{"compound": "fluorinated bixbyite Y2O3(111), with 9.3 F per nm²", "system": "etch step *YF3 + *O + HF(g) + HF(g) → *YF3-F + *O-H + HF(g) (HF splitting its H-F bond over YF3 and O, with a second HF as the proton's relay), 1.94 nm² cell", "method": "transition-state theory on RPBE//r2SCAN+rVV10", "remark": "not checked against measurements; the products lie above the transition state; the surface has many forms, and lower ones may exist", "log10 k (k in s⁻¹, reaction from the adsorbed state, 25 °C)": -8.0, "log10 k (k in s⁻¹, reaction from the adsorbed state, 250 °C)": 1.1, "log10 k (k in s⁻¹, reaction from the adsorbed state, 600 °C)": 6.0}
{"compound": "unsupported (001) nanosheet comprising 6 cationic layers of m-HfO₂ (P21/c)", "system": "2×1 lateral cell (53 Å²), no adsorbates, 1 substitutional Zr at Hf sites, dopants in the film centre", "method": "PBEsol on r2SCAN+rVV10 geometries", "remark": "not checked against measurements", "solution energy (taking up monoclinic ZrO2 and giving off monoclinic HfO2) [eV per Zr]": 0.000, "size of the change in the vacuum-level discontinuity caused by doping [eV]": 0.01}
{"compound": "hafnia", "space_group": "Pca2₁", "system": "fluorine at the oxygen position adjacent to lanthanum at the hafnium position, charge +1, spin 1/2, on the O site with 3 Hf at a mean 2.10 Å, about C1 symmetry, nucleus: Hf with 7 O at 2.02 to 2.26 Å, 2.1 Å from the atom with the most spin", "method": "DD-PBE0 on HSE06 geometries", "remark": "a lower, rearranged state exists; the electron may be partly the host's own; the isotropic part lacks core polarization", "isotropic hyperfine coupling constant of ¹⁷⁷Hf [MHz]": -24.1, "dipolar ¹⁷⁷Hf hyperfine coupling constant T (A∥ = a_iso + 2T) [MHz]": -0.83}
{"compound": "ZnSe (F-43m) with I on 6.25% of the Se sites (1.4×10²¹ cm⁻³)", "system": "periodic array of neutral dopants, at the undoped r2SCAN lattice, no spin-orbit coupling", "method": "HSE06 on r2SCAN geometries", "remark": "this method missed its lab check; the sampled k-points may miss some valleys", "blue shift of the absorption edge of the undoped host at the same electron concentration in jellium [eV]": 1.495, "optical mass m_opt with the donors replaced by host atoms and jellium at the same free-electron count [m0]": 0.388, "bare plasma energy of the jellium-doped host at the same electron density [eV]": 2.21}
{"compound": "transition state for conversion of MoCl₄F and HF into MoCl₃F₂ and HCl by homogeneous vapor-phase protonolysis", "system": "reaction path with spin multiplicity 2", "method": "ωB97X-D3(BJ)", "imaginary frequency magnitude [1/cm]": 651, "sum of Hirshfeld charges on the atoms of the first reactant [e]": 0.10, "net spin population (α − β) on the first reactant moiety": 0.97}
{"compound": "ScAl", "space_group": "Pm3̄m", "system": "migration of the boron interstitial, p(B₂H₆) = p(H₂) = 1 bar, assuming a dilute solution and no compound formation", "method": "r2SCAN+rVV10 + harmonic transition-state theory on rescaled r2SCAN geometries and vibrations", "remark": "not checked against measurements; the whole cell distorts at a saddle, so it may depend much on the cell's size", "log₁₀[Φ/(atoms m⁻¹ s⁻¹)] at 100 °C": 6.8}
{"compound": "hydroxyl-covered monoclinic ZrO₂(001) with a bridging OH density of 7.5 × 10¹⁴ cm⁻²", "system": "surface O atom (bonded to 2 Zr, and to Hf of the adsorbate; 0.2 Å below the adsorbate-free surface's top heavy atom) beside the adsorbed product of the step O-H* + O-Hf(NEtMe)3* → (O)2Hf(NEtMe)2* + HNEtMe (earlier: Hf(NEtMe)4 binds at O-H and loses NEtMe as HNEtMe), coverage 0.93 × 10¹⁴ cm⁻²", "method": "HSE06 ΔSCF on r2SCAN+rVV10 geometries", "remark": "its lab check passed, but had no case like this; the product may have lower forms", "BE(O 1s) relative to E_vac of the surface prior to adsorption (single-line experimental calibration) [eV]": 535.70, "O 1s binding energy shift relative to the substrate peak [eV]": 0.66}
{"compound": "reaction Ti(CH3)2Cp2(g) + 6 Al(CH3)2Cl(g) + 13/2 H2(g) → Al3Ti(s) + 3 Al(CH3)Cl2(g) + 2 CpH(g) + 11 CH4(g)", "method": "r2SCAN+rVV10//rev-vdW-DF2", "remark": "this method missed its lab check, putting depositions too far uphill", "ΔEel for the reaction [eV]": -6.97, "thermodynamic driving force as ΔG of reaction at 200 °C, each gas at 1 bar [eV]": -6.72, "thermodynamic driving force as ΔG of reaction at 300 °C, each gas at 1 bar [eV]": -6.86, "thermodynamic driving force as ΔG of reaction at 400 °C, each gas at 1 bar [eV]": -6.97}
{"compound": "polar Pca2₁ phase of Hf₀.₅Zr₀.₅O₂ with 6.25 cat.% Sn", "system": "(111) epitaxial film, biaxial strain of +2%, alloy modelled by one Hf₁₅Zr₁₅Sn₂O₆₄ SQS, spatially uniform switching via a tetragonal structure", "method": "r2SCAN+rVV10", "remark": "not checked against measurements", "ΔEsw (switching barrier) [meV per formula unit]": 47.8, "ΔE(reversed − initial), same dopant site occupancy [meV per formula unit]": 4.5, "half the switched polarization along c [μC/cm²]": 45.0, "OOP spontaneous polarization [μC/cm²]": 25.7}
{"compound": "single In adatom on β-Si3N4(10-10) with 4.5 NH2 and 4.5 NH per nm²", "system": "prior to any reaction with the substrate", "method": "rev-vdW-DF2", "remark": "the same calculation in r2SCAN+rVV10 missed its lab check", "energy released on adsorbing a free atom from vacuum (positive if exothermic) [eV]": 0.78}
{"compound": "amorphous gallium-zinc oxide (1:2 Ga:Zn)", "system": "O atom (bonded to 1 Ga and 2 Zn at 1.82 to 2.02 Å), quenched sample no. 3, free of defects", "method": "r²SCAN", "remark": "such values missed their lab check; a learned potential made the glass", "¹⁷O quadrupole coupling C_Q (eQV_zz/h) [MHz]": -5.05, "EFG asymmetry parameter η": 0.79}
{"compound": "gas-phase ligand-exchange reaction MoO₂F₂ + BCl₃ → MoO₂ClF + BCl₂F", "method": "PW6B95-D3(BJ)//ωB97X-D3(BJ)", "remark": "not checked against measurements", "ΔHr(T = 298 K) [kJ/mol]": -63.6}
{"compound": "gaseous VO(OMe)3", "system": "name: trimethoxooxovanadium", "method": "G0W0@ωB97X-D3(BJ)//ωB97X-D3(BJ)", "remark": "not checked against measurements", "ionisation energy of occupied level 7, counted from the highest, degenerate levels grouped [eV]": 15.5, "ionisation energy of occupied level 8, counted from the highest, degenerate levels grouped [eV]": 15.6, "ionisation energy of occupied level 9, counted from the highest, degenerate levels grouped [eV]": 15.8, "ionisation energy of occupied level 10, counted from the highest, degenerate levels grouped [eV]": 15.9, "ionisation energy of occupied level 11, counted from the highest, degenerate levels grouped [eV]": 22.1, "ionisation energy of occupied level 12, counted from the highest, degenerate levels grouped [eV]": 28.1}
{"compound": "the gas-phase dissociative electron attachment e⁻ + PdMe2(PMe3) → PdMe(PMe3) + CH3⁻", "method": "PBE0-D3(BJ)//ωB97X-D3(BJ)", "remark": "not checked against measurements", "thermodynamic threshold energy at 0 K [eV]": 2.00}
{"compound": "amorphous oxide with a metal composition of In:Ga:Zn = 5:1:3", "system": "O atom (bonded to 1 In, 1 Ga and 2 Zn at 1.93 to 2.23 Å), quenched sample no. 5, free of defects", "method": "r²SCAN", "remark": "such values missed their lab check; a learned potential made the glass", "¹⁷O quadrupole coupling C_Q (eQV_zz/h) [MHz]": -3.09, "EFG asymmetry parameter η": 0.48}
{"compound": "gaseous InMe2(iPr)", "system": "name: isopropyldimethylindium", "method": "G0W0@ωB97X-D3(BJ)//ωB97X-D3(BJ)", "ionisation energy of occupied level 1, counted from the highest, degenerate levels grouped [eV]": 8.5}
{"compound": "CH₃OH adsorbed on (321)-oriented Mo precovered with ethylbenzene at 1.2 × 10¹⁴ molecules/cm²", "system": "1.67 nm² cell, PhEt: ethylbenzene", "method": "optB88-vdW//rev-vdW-DF2", "remark": "the same calculation in rev-vdW-DF2 missed its lab check on clean surfaces", "E_ads (negative if bound) [eV]": -0.95}
{"compound": "N replacing O, plus added H, near the interface of an amorphous SiO₂ layer on amorphous InGaZnO₄", "system": "a-InGaZnO₄ side of interface 2, d = 6.3 Å", "method": "HSE", "remark": "one site in one model; includes a wider rearrangement of the stack; an unsure charge correction; its depth differs with its charge; the passivant doesn't stay bonded at the defect; not checked against measurements", "E_bind of H (isolated-atom reference, positive = stable against loss of the atom), same charge +5 with and without the atom [eV]": 3.59, "E_bind of H (isolated-atom reference, positive = stable against loss of the atom), same charge +4 with and without the atom [eV]": 3.47, "energy gain on capture of a free H atom (positive if bound), Fermi level at the a-InGaZnO₄ valence band maximum [eV]": 5.67, "energy released on binding a free H atom, with the Fermi level at mid-gap of amorphous InGaZnO₄ [eV]": 4.36}
{"compound": "gas-phase ion-pair formation e⁻ + B(NH2)(NHtBu)2 → B(NHtBu)2⁺ + NH2⁻ + e⁻", "method": "ωB97M-V//ωB97X-D3(BJ)", "remark": "not checked against measurements", "thermodynamic threshold energy at 0 K [eV]": 9.26}
{"compound": "AlCl₂I(ads) → AlClI(ads) + Cl(ads) on Al-terminated Ni₂Al₃(101̄1)", "method": "r2SCAN+rVV10//rev-vdW-DF2", "remark": "this method puts whole depositions too far uphill", "reaction energy for separately adsorbed reactants and products [eV]": 0.13}
{"compound": "wurtzite zinc(II) oxide", "space_group": "P6₃mc", "system": "silver at the zinc position adjacent to silicon at the zinc position, charge +2, spin 1/2, about C1 symmetry, nucleus: Ag with 3 O at 2.06 to 2.13 Å, part of the defect and with the most spin", "method": "DD-PBE0 on HSE06 geometries", "remark": "transition-metal guests' couplings missed their lab check; the orbital term is left out, and may be large", "isotropic component of the silver-107 hyperfine tensor [MHz]": 92.3, "anisotropic ¹⁰⁷Ag hyperfine constant b (A∥ = a + 2b) [MHz]": 27.2}
{"compound": "bare Rh(111)", "system": "ordered monolayer of the thiol C10H5F17S (R-SH → RS* + ½ H2, R = 1H,1H,2H,2H-perfluorodecyl), 2.68 molecules per nm², 1 per cell", "method": "optB88-vdW on rev-vdW-DF2 geometries", "remark": "not checked against measurements; noisy by about 0.05 eV", "WF of the uncoated surface [eV]": 5.46}
{"compound": "amorphous gallium-zinc oxide (1:5 Ga:Zn)", "system": "O atom (bonded to 4 Zn at 1.88 to 2.07 Å), quenched sample no. 7, free of defects", "method": "HSE06 on r2SCAN geometries", "remark": "such values missed their lab check; a learned potential made the glass", "¹⁷O quadrupole coupling C_Q (eQV_zz/h) [MHz]": 2.98}
{"compound": "diamond-cubic germanium", "system": "boron in an interstitial position, [defect] = 1×10²⁰ cm⁻³, q = -1, ignoring scattering from mobile carriers", "method": "HSE06 (partly with r2SCAN force constants) + T-matrix and Boltzmann transport", "remark": "the same calculation in r2SCAN missed its lab check on dopants that give free carriers; rough, as its electronic state depends on the k-points", "κL reduction at room temperature [%]": 53, "increase in inverse thermal conductivity at room temperature [m K/kW]": 17}
{"compound": "polar Pca2₁ HfO₂ with anion-site N at 3.12% and charge-compensating O vacancies at 1.56% of the O sites", "system": "pseudomorphic to the polar phase's (111) plane biaxially strained by -2%, adopting its own minimum-energy orientation, Hf₃₂O₆₁N₂ cell", "method": "GGA-PBEsol", "remark": "not checked against measurements", "pseudocubic short-axis length [Å]": 4.995, "pseudocubic lattice parameter bpc, with apc ≤ bpc ≤ cpc [Å]": 5.021, "pseudocubic long-axis length [Å]": 5.188}
{"compound": "CCCCC adsorbed on Al/Cu-terminated θ-CuAl₂ (101) slab", "method": "optB88-vdW//rev-vdW-DF2", "remark": "the same calculation in rev-vdW-DF2 missed its lab check; the surface itself rearranges", "formation energy referenced to gas-phase CH₄ and H₂ [eV]": 9.54}
{"compound": "an O vacancy near the interface of SiO2 on the polar faces of 4H-SiC (model 3)", "system": "1.1 Å into the amorphous SiO2 from interface 1, the Si face, (0001), of 4H-SiC against SiO2, at a site bonded to 2 Si", "method": "HSE", "remark": "one site in one model", "net spin magnetic moment in charge state +1 [Bohr magnetons]": 1, "minimum Si–Si distance across the vacancy (q = +1) [Å]": 4.77, "maximum Hirshfeld spin moment on a single atom (Si), charge state +1 [Bohr magnetons]": 0.66}
{"compound": "2H-aluminum nitride", "system": "sulfur at the nitrogen position adjacent to the aluminum vacancy, charge 0, spin 1, about Cs symmetry, nucleus: Al with 4 N at 1.88 to 1.89 Å, 1.88 Å from the atom with the most spin, mean of 2 alike", "method": "DD-PBE0 on HSE06 geometries", "²⁷Al CQ [MHz]": 3.02, "net spin within the atom's Voronoi cell [electrons]": -0.001}
{"compound": "bare Pt(111)", "system": "C atom (in C12H9Co2O6; bonded to O and Co, and to Pt of the surface; one of 4 alike) of reacted dicobalt hexacarbonyl tert-butylacetylene (split into C12H9Co2O6 (on Pt) and H (on Pt)), coverage 0.94 per nm²", "method": "RPBE ΔSCF on r2SCAN+rVV10 geometries", "remark": "not checked against measurements; other products may be lower", "core-level C 1s binding-energy shift (relative to C bonded to O and Co in gaseous CCTBA, a mean over 6 such atoms, after adding the adsorbate-free surface's work function) [eV]": -1.79}
{"compound": "gold (100) surface, bare before adsorption, with 3.0 × 10¹⁴ Cl atoms/cm² adsorbed", "system": "removal of one surface atom as AuCl(g), simulation cell with a 1.34 nm² cross-section parallel to the surface", "method": "RPBE//r2SCAN+rVV10", "remark": "not checked against measurements; an upper bound", "ΔE_removal at the most favorable site found, with any ligands drawn from the surface [eV]": 1.85}
{"compound": "gas-phase ion-pair formation e⁻ + SnCl2(NHMe2) → SnCl(NHMe2)⁺ + Cl⁻ + e⁻", "method": "CCSD(T)//ωB97X-D3(BJ)", "remark": "not checked against measurements", "thermodynamic threshold energy at 0 K [eV]": 6.63}
{"compound": "shorted MIM capacitor with a wurtzite Al₀.₆₇Sc₀.₃₃N(0001) dielectric and Pt(111) electrodes", "system": "8 cation planes thick, ordered alloy with zigzag chains of the rarer cation, fcc Pt strained to fit the film, single domain, with In in place of all the outermost cations at its top interface", "method": "r2SCAN+rVV10", "remark": "not checked against measurements; a band edge is near the Fermi level in r2SCAN+rVV10, so carriers may spill into the film; an interface reacted; such voltages were far off in lab checks, mostly with the wrong sign", "top-minus-bottom electron barrier asymmetry at D = 0, expressed as a voltage [V]": 0.88}